Calculated properties

compound & symmetry & system & method & remark & result \\
\hline
LiSrCuF6 & #149 & chlorine atom occupying a fluorine lattice site, on 1 of 18 sublattice sites & hybrid DFT (HSE06) & - & calculated maximum bandgap in the neighbourhood of the Fermi energy 4.596 eV; calculated occupied-unoccupied gap 2.732 eV; net magnetic moment of the simulation cell (spin only) 6 μ_B; max. atomic spin moment m_s 1.312 μ_B \\
Pb2TiSnO6 & #146 & neutral vacant lead site (site 1 of 2), 30-atom cell, μ_i = μ_i(pure element) & DFT (r2SCAN) & - & E_form 4.7 eV \\
Au3ZnSn3 & #148 & - & DFT (PBEsol) & - & E_form -0.1 eV per atom \\
ordered Sc0.125Ga0.625Al0.25N & #8 & neutral vacant nitrogen site (site 1 of 8), supercell size: 32 atoms & hybrid DFT (HSE06) & - & calculated maximum bandgap in the neighbourhood of the Fermi energy 1.281 eV; calculated occupied-unoccupied gap 0.874 eV; net magnetic moment of the simulation cell (spin only) 1 μ_B; max. atomic spin moment m_s 0.105 μ_B \\
TiSn3S6Se2 & C2 & - & DFT (r2SCAN) & - & unit cell dimension a 12.62 Å; cell parameter along the b axis 7.396 Å; lattice constant c 7.396 Å \\
Pt3Cu2In(010) slab & #65 & 6.0 Å slab & r2SCAN+SOC & - & near-Fermi-level density of states (DOS, window half-width ≈ 0.2 eV) 0.475 states/eV per atom \\
VCdI4 & - & neutral vacant cadmium site in a sheet, supercell size: 36 atoms & hybrid DFT (HSE06) & - & net magnetic moment of the simulation cell (spin only) 16 μ_B; max. atomic spin moment m_s 2.815 μ_B \\
Na2TlBiI6 & #146 & neutral vacant sodium site (site 1 of 2), supercell size: 30 atoms & hybrid DFT (HSE06) & doubtful: the moment doesn't fit the electron count, so bands are partly filled on this k-mesh & calculated maximum bandgap in the neighbourhood of the Fermi energy 2.179 eV; calculated occupied-unoccupied gap 0.000 eV; net magnetic moment of the simulation cell (spin only) 0.500 μ_B; max. atomic spin moment m_s 0.107 μ_B \\
MgLaCuZn(110) slab & #216 & 4.9 Å slab & vdW-DF & doubtful: it includes the strain energy of another functional's geometry & surface formation energy 1.1 J m⁻² \\
Ru2Si & #62 & - & hybrid DFT (HSE06) & - & near-Fermi-level density of states (DOS, window half-width ≈ 0.4 eV) 0.508 states/eV per atom \\
vanadium monoselenide & #63 & cobalt atom occupying a vanadium lattice site, on 1 of 16 sublattice sites & DFT (r2SCAN) & - & net magnetic moment of the simulation cell (spin only) 0.000 μ_B; max. atomic spin moment m_s 2.522 μ_B \\
yttrium sesquiselenide(10-11) slab & #167 & 11.7 Å slab & WC & doubtful: it includes the strain energy of another functional's geometry & surface formation energy 0.8 J m⁻² \\